Compound & Theory & Remark & Result \\
\hline
Sn(110) grown on ScSb(100) & r2SCAN+rVV10 & - & W$_{sep}$ 0.996 J m-2; shortest nearest-neighbour distance across the interface 3.02 Å; Φ(Sn) − Φ(ScSb) 0.277 eV \\
Tl(0001) deposited on YVO$_{4}$(100) (zircon structure) & r2SCAN+rVV10 & this method failed a lab check: a work of adhesion's change between two substrates & W$_{sep}$ 0.470 J m-2; metal–substrate work of adhesion W$_{a}$ (not exceeding 2σ_metal) 0.466 J m-2; wetting angle 90.3 ° \\